Formula	Case	Theory	Remark	On-site force constant of Cd (softest direction) [eV/Å²]	On-site force constant of Cd (intermediate direction) [eV/Å²]	On-site force constant of Cd (stiffest direction) [eV/Å²]
4H-silicon carbide	Cd dopant on a C site (Cd(C)), 4H polytype, hexagonal (h) C site, neutral, 2 unpaired electrons	GGA-PBEsol	its small supercell probably lowers the symmetry; from a small supercell, whose images affect the defect strongly	15.0	15.4	20.1